DFT results

a-SiO$_2$ with OH coverage of 4.1 nm⁻², C atom (in C4H10OSi; bonded to 3 H and O) of the adsorbed product of the step O-H* + O-Si(nPr)(OMe)2* → (O)2Si(nPr)(OMe)* + MeOH (earlier: Si(nPr)(OMe)3 binds at O-H and loses OMe as MeOH), coverage 0.69 × 10¹⁴ cm⁻²
functional: HSE06 ΔSCF on r²SCAN+rVV10 geometries
remark: its lab check passed, but had no case like this; one small patch, and a learned potential made the glass; the surface is metastable, as it has a lower form; the product may have lower forms
core-level C 1s binding energy (from the vacuum level of the adsorbate-free surface, calibrated to one measured line): 292.52 eV